When the initial uptake of tetrakis(dimethylamido)hafnium after the inhibitor acetylacetone (enol) (100 Pa; a layer with a one-molecule gap in each cell wherever it stays) on bare Co(0001) as against amorphous HfO2 with 6.7 × 10¹⁴ OH/cm² (precursor at 10 Pa) is calculated with transition-state theory on rev-vdW-DF2//r²SCAN+rVV10 (no better than guessing on published processes) (remark: this method missed its lab check on sticking probabilities; first steps on ideal surfaces, not a film's selectivity; one patch of a glass that a learned potential made; the limits are for a further step that takes 1 s or no time; this approach missed its lab check on selectivity; uptake on Co(0001) may be too high; uptake on HfO2 is rough), the lower bound on log10 of the ratio of uptake rates, Co(0001) to HfO2, at 150 °C is 3.2, the lower bound on log10 of the ratio of uptake rates, Co(0001) to HfO2, at 250 °C is 2.8, the log10(uptake rate on Co(0001) / uptake rate on HfO2) at 150 °C, upper limit is 12.7 and the log10(uptake rate on Co(0001) / uptake rate on HfO2) at 250 °C, upper limit is 10.4.